Computed values

InAl2Zr6N3 (space group Cmcm) | DFT-r2SCAN | D_calc 6.256 g/cm3 | mean nearest-neighbor separation 2.452 angstrom | a-axis length 9.771 angstrom | cell length b 5.641 angstrom | length of lattice vector c 14.60 angstrom | average nearest-neighbor distance around In (CN = 12) 3.149 angstrom
ZrNb5Au2 (space group P-4m2) | DFT-r2SCAN | D_calc 10.82 g/cm3 | mean nearest-neighbor separation 2.697 angstrom | a-axis length 5.251 angstrom | length of lattice vector c 5.288 angstrom | average nearest-neighbor distance around Nb (CN = 14) 3.058 angstrom | average nearest-neighbor distance around Zr (CN = 14) 3.068 angstrom